DFT results

[r²SCAN + Landauer transport] Σ9 (221)[1-10] symmetric tilt CSL boundary in a bicrystal of CsCl-type NiAl with carbon in interstitial boundary sites, 1.35 solute atoms/nm² (remark: this method missed its lab check on pure metals' clean boundaries; a lower structure may exist; may not be converged): additional specific resistance due to the solute = 0.010 fΩ m², area-specific resistance = 1.12 fΩ m², mean electron reflection probability = 54.3 %, specific Landauer conductance (per unit area) = 0.4845 ×10¹⁵ S/m²
[PBEsol + Landauer transport] substitutional B (Si site) at the (110) twin boundary of NiSi in the MnP structure, 1.47 solute atoms/nm² (remark: the same calculation in r2SCAN missed its lab check on pure metals' clean boundaries; may not be converged): additional specific resistance due to the solute = 0.020 fΩ m², area-specific resistance = 1.16 fΩ m², mean electron reflection probability = 41.8 %, specific Landauer conductance (per unit area) = 0.3590 ×10¹⁵ S/m²
[PBEsol + Landauer transport] Al at the grain boundary of a Σ5 (001) twist bicrystal of fcc Cu, substitutional solute on the Cu site, 1.56 atoms nm⁻² (remark: the same calculation in r2SCAN missed its lab check on pure metals' clean boundaries; may not be converged): additional specific resistance due to the solute = 0.008 fΩ m², area-specific resistance = 0.168 fΩ m², mean electron reflection probability = 15.7 %, specific Landauer conductance (per unit area) = 0.9353 ×10¹⁵ S/m²
[PBEsol + Landauer transport] interstitially H-doped Σ5 (210)[001] symmetric tilt GB in CsCl-type RuAl, 0.84 solute atoms/nm² (remark: the same calculation in r2SCAN missed its lab check on pure metals' clean boundaries; may not be converged): additional specific resistance due to the solute = 0.11 fΩ m², area-specific resistance = 1.81 fΩ m², mean electron reflection probability = 70.7 %, specific Landauer conductance (per unit area) = 0.3910 ×10¹⁵ S/m²
[r²SCAN + Landauer transport] W at the Σ3 (112)[1-10] symmetric tilt grain boundary (coherent twin) in bcc Mo, substitutional solute on the Mo site, 2.74 atoms nm⁻² (remark: this method missed its lab check on pure metals' clean boundaries; the solute hardly binds there; the solute's site lies off the boundary plane; may not be converged): additional specific resistance due to the solute = 0.011 fΩ m², area-specific resistance = 0.671 fΩ m², mean electron reflection probability = 44.6 %, specific Landauer conductance (per unit area) = 0.6646 ×10¹⁵ S/m²
[LAK + Landauer transport] Ti at the Σ5 (310)[001] symmetric tilt grain boundary in fcc Rh, substituting for Rh, 1.09 solute atoms per nm² (remark: the same calculation in r2SCAN missed its lab check on pure metals' clean boundaries; may not be converged): additional specific resistance due to the solute = 0.039 fΩ m², area-specific resistance = 0.542 fΩ m², mean electron reflection probability = 56.3 %, specific Landauer conductance (per unit area) = 1.040 ×10¹⁵ S/m²
[PBEsol + Landauer transport] Si at a (10-13)[1-210] STGB in hcp Ru, substitutional solute on the Ru site, 4.5 atoms nm⁻² (remark: the same calculation in r2SCAN missed its lab check on pure metals' clean boundaries; may not be converged): additional specific resistance due to the solute = 0.338 fΩ m², area-specific resistance = 0.658 fΩ m², mean electron reflection probability = 53.5 %, specific Landauer conductance (per unit area) = 0.8137 ×10¹⁵ S/m²
[r²SCAN + Landauer transport] Cl-decorated Σ11 (113)[1-10] STGB of FCC Ir, substitutional solute on the Ir site, 2.72 atoms nm⁻² (remark: this method missed its lab check on pure metals' clean boundaries; may not be converged): additional specific resistance due to the solute = 0.163 fΩ m², area-specific resistance = 0.447 fΩ m², mean electron reflection probability = 47.6 %, specific Landauer conductance (per unit area) = 1.066 ×10¹⁵ S/m²
[LAK + Landauer transport] Si substituting for Co at the Σ3 (112)[1-10] symmetric tilt grain boundary in fluorite CoSi2, 0.96 solute atoms/nm² (remark: the same calculation in r2SCAN missed its lab check on pure metals' clean boundaries; may not be converged): additional specific resistance due to the solute = -0.5 fΩ m², area-specific resistance = 1.31 fΩ m², mean electron reflection probability = 51.3 %, specific Landauer conductance (per unit area) = 0.3927 ×10¹⁵ S/m²
[LAK + Landauer transport] interstitial O at the (131) twin boundary in C54 TiSi2, 2.74 solute atoms per nm², with a the shortest axis and c the longest (remark: the same calculation in r2SCAN missed its lab check on pure metals' clean boundaries; may not be converged): additional specific resistance due to the solute = -0.12 fΩ m², area-specific resistance = 1.79 fΩ m², mean electron reflection probability = 52.9 %, specific Landauer conductance (per unit area) = 0.2959 ×10¹⁵ S/m²